{"formula": "Y2Mn3RuSi4", "sg": "C222", "xc": "r2SCAN", "Ru–neighbour distance averaged over the 4 closest atoms [Å]": 2.407}